DFT results

[r²SCAN] Cs3KSn4P4 [P63mc]: volume = 32.9 Å3/atom
[HSE06] Mg₇Cd₂O₉ [Immm, #71]: calculated VBM–CBM gap = 4.07 eV
[HSE06] LiCaH₃ [P6₃/mmc, #194]: calculated VBM–CBM gap = 1.76 eV
[r²SCAN] Co₃Ir₂ [C2/m, #12]: volume = 12.5 Å3/atom
[HSE06] NaAlSnP₂ [R3m, #160]: calculated VBM–CBM gap = 1.52 eV
[the study of a defect (r²SCAN, against HSE06's band edges)] cubic double perovskite Ba₂ScTaO₆, substitutional N impurity at the O site: defect formation energy for a midgap Fermi level, minimized over the allowed atomic chemical potentials = 1.47 eV
[r²SCAN+rVV10, against HSE06's band edges] Cs₂CuVSe₄ [Fddd, #70], substitutional Ba impurity at the Cs site: donor transition level below the conduction band minimum = 0.70 eV, ionisation energy of the defect's deepest level with respect to the closer band edge = 0.70 eV
[r²SCAN+rVV10] Li₄MgIn₂SiTe₄Se₄ [P4̄2m, #111]: heat of formation = -0.89 eV/atom
[r²SCAN] BaCa₇Mn₁₅BeP₁₆ [P3m1, #156]: modulus of rigidity = 45 GPa, Young's modulus (Y) = 110 GPa
[HSE06] PtSO₄ [Im3̄m, #229]: calculated smallest valence-to-conduction band separation at the same k-point = 2.45 eV
[r²SCANh] Fe₁₁Ti(PO₄)₈ [P1̄, #2]: band gap calculated with the r2SCANh hybrid functional = 1.52 eV
[r²SCAN] TiTaFeCoAs₂ [P2₁/m, #11], (100) surface: work function = 4.27 eV
[G0W0 with spin-orbit coupling] MgHg₂ZnSe₄ [I4̄2m, #121]: calculated VBM–CBM gap = 1.32 eV
[r²SCAN] NaH2PO4 [P21/c]: density = 2.40 g/cm³, energy relative to the most stable decomposition products = -8 meV/atom, cohesive energy per atom = 4.48 eV/atom; vs experiment: density = 2.36 g/cm³
[r²SCAN+U+rVV10] GdAlTi15Ge15O48 [R3]: heat of formation = -2.51 eV/atom
[HSE06] ZnScGaO₄ [P2/m, #10]: heat of formation = -2.47 eV/atom
[r²SCAN] ThAsS [P4/nmm]: modulus of rigidity = 52 GPa, Young's modulus (Y) = 134 GPa
[the study of a defect (r²SCAN+rVV10, along one configuration coordinate)] CdBe₃Se₄ [P2₁, #4], substitutional As impurity at the Se site: room-temperature spectral width of the acceptor emission = 0.34 eV, Huang–Rhys parameter S of the defect center = 8.9
[r²SCAN] Al4RhF15 [R-3c]: modulus of rigidity = 62 GPa, Young's modulus (Y) = 132 GPa
[r²SCAN] α-Ce [Fm-3m], (110) surface: surface formation energy = 1.20 J/m2
[r²SCAN] CoAl₄ [Cmmm, #65]: volume = 14.9 Å3/atom
[r²SCAN+rVV10] ScCr₅Te₉ [P3̄, #147]: heat of formation = -0.61 eV/atom
[DD-r²SCANH with spin-orbit coupling] WO₃ [Fd3̄m, #227]: calculated VBM–CBM gap = 4.32 eV; vs experiment: WO3 (phase not stated): band gap = 2.7 eV (indirect, approximate)
[r²SCAN] Mn₆Co₁₃ [R3̄, #148]: heat of formation = -0.14 eV/atom